Simulation summary

zinc blende GaN with Ca on 12.5% of the cation sites and Hf on 12.5% of the cation sites, stress-free, one quasi-random Ga36Ca6Hf6N48 cell
functional: r²SCAN+rVV10
effective coordination number of N: 3.7
mean bond length of N: 1.983 Å

reaction (EtCp)* → cyclo[C(CHCH3)CHCHCHCH]* + H* on Si-terminated IrSi(011) (axes b < a < c)
functional: rev-vdW-DF2
remark: not checked against measurements
reaction energy (each species adsorbed separately): -0.13 eV

beta-Si3N4, O_i–O_i, charge 0, C1 symmetry, atom: the defect's O with the shorter distance to its nearest Si, with 2 Si as neighbours
functional: r2SCAN
remark: further local modes may be missing
single-atom (Einstein) wavenumber (stiffest axis, with all other atoms held): 846 cm-1
single-atom (Einstein) wavenumber (middle axis, with all other atoms held): 499 cm-1
single-atom (Einstein) wavenumber (softest axis, with all other atoms held): 444 cm-1

Al(iPr-amd)Cl2 adsorbed on Al-terminated θ-CuAl2(001), iPr-amd: N,N'-diisopropylacetamidinate
functional: rev-vdW-DF2
shortest bond from adsorbate Al to surface Cu: 2.55 Å
shortest bond from adsorbate Al to surface Al: 2.81 Å
shortest bond from adsorbate C to surface Al: 2.22 Å
shortest bond from adsorbate N to surface Al: 1.94 Å
shortest bond from adsorbate Cl to surface Al: 2.44 Å
Al-C bond length within the adsorbate: 2.54 Å

OH⁻ attack on a Si(OH)3-OSi(OH)3 cluster representing SiO2 with Si–O bond rupture in aqueous medium, 1 further explicit water, etchant at 1 mol/L, associative path
functional: B3LYP-D4/C-PCM
remark: this method missed its lab check; with so few waters the separated reactants lie too high, so the etchant seems too reactive
Gibbs energy rise at 25 °C (between the two points that set ωB97M-V's barrier): 68.0 kJ/mol

Mg1 O1 in Fm-3m, Sn_Mg, defects of charge +2 at 1 × 10²⁰ cm⁻³, no scattering by free electrons or holes
functional: HSE06 (partly with r²SCAN force constants) + T-matrix and Boltzmann transport
remark: the same calculation in r2SCAN missed its lab check on dopants that give free carriers
lattice thermal conductivity at 300 K (with only the defect's mass change): 44.3 W/(m K)

gas-phase dissociative electron attachment e⁻ + nHexNH2 → NH2CH2CH2CH2CH2⁻ + C2H5, parent molecule: hexylamine
functional: B2GP-PLYP-D3(BJ)//ωB97X-D3(BJ)
remark: not checked against measurements
thermochemical threshold energy at 0 K: 3.49 eV

[CrF5(H2O)]²⁻ in aqueous solution, quartet state, octahedral geometry
functional: ωB97M-V/SMD//B3LYP-D4 with no outer waters
lowest Wiberg bond order from Cr to F: 0.40
highest Wiberg bond order from Cr to F: 0.45
Wiberg bond order from Cr to water: 0.23

elementary step acac* + HCOOH* -> Hacac* + HCOO* on the Ni(111) surface, Hacac: acetylacetone (enol), acac: acetylacetonate
functional: RPBE//rev-vdW-DF2
remark: not checked against measurements
reaction energy (each species adsorbed separately): -0.23 eV

Sn-doped antipolar o-Hf0.5Zr0.5O2 (Pbca) with Sn on 6.25% of cation sites and 3.12% of O sites vacant without charge compensation, no applied stress, one SQS realization with cell contents Hf15Zr15Sn2O62
functional: LDA
remark: not checked against measurements
energy relative to the polar Pca21 phase: -12.6 meV per formula unit

InGaZnO4 in P2/m, interstitial In, Ga and Zn ordered in rows, charge +3, on the In site with 6 O at 2.17 to 2.23 Å
functional: r2SCAN
remark: such values missed their lab check, which had only other elements
initial-state Zn 2p binding-energy shift from the perfect crystal (mean over 2 atoms 1.2 Å from the defect's centre): 2.09 eV
initial-state In 3d binding-energy shift from the perfect crystal (mean over 2 atoms 3.7 Å from the defect's centre): 1.28 eV

amorphous indium gallium zinc oxide with an atomic ratio of In:Ga:Zn = 1:1:2, Zn atom (with a share of the trapped electrons; neighbours O at 2.00, 2.18 and 2.19 Å; nearest metal In at 2.56 Å; 1.62 Å from the defect) at an O vacancy holding one H (charge -1; as H on metal; the missing O was bonded to 1 In and 2 Zn; nearest metals Zn at 1.6 Å, Zn at 1.9 Å, In at 2.0 Å, Zn at 3.0 Å and Zn at 3.1 Å)
functional: LAK on r²SCAN geometries
remark: such values missed their lab check; a learned potential made the glass; it may ionize in a larger cell; metals trap two of the electrons, and in HSE06 such forms are almost never as stable as charge +1
quadrupole coupling C_Q of ⁶⁷Zn: -23.9 MHz
field-gradient asymmetry η: 0.78

decomposition of adsorbed CH2CH to adsorbed CH2 and adsorbed CH on the W(110) surface
functional: harmonic transition-state theory on rev-vdW-DF2
remark: this method missed its lab check on barriers
log10 of the forward rate constant in s⁻¹ (200 °C): 4.6
log10 of the forward rate constant in s⁻¹ (300 °C): 6.2
log10 of the forward rate constant in s⁻¹ (400 °C): 7.3
log10 of the backward rate constant in s⁻¹ (300 °C, per site at unit coverages): -0.4

polar orthorhombic (Pca21) HfO2 with Sc on 6.25% of the cation sites and compensating vacancies on 1.56% of the O sites, (111) film at -3% biaxial strain, one quasi-random Hf30Sc2O63 cell
functional: LDA
remark: not checked against measurements
lattice constant a: 5.105 Å
lattice constant b: 4.922 Å
lattice constant c: 4.972 Å

gas-phase dissociative ionization e⁻ + WF5(NEt2) → WF4(NEt2)⁺ + F + 2 e⁻
functional: PBE0-D3(BJ)//ωB97X-D3(BJ)
remark: not checked against measurements
thermochemical threshold energy at 0 K: 11.89 eV

the gas-phase protolysis CuI + N2H4 → Cu(NH2NH) + HI
functional: ωB97X-D3(BJ)
Cu-N distance (new bond in the first product): 1.84 Å
Cu-N Mayer bond order (new bond in the first product): 1.08
Hirshfeld charge on the Cu in the first product: 0.32 e
H-I distance (new bond in the second product): 1.61 Å
H-I Mayer bond order (new bond in the second product): 0.99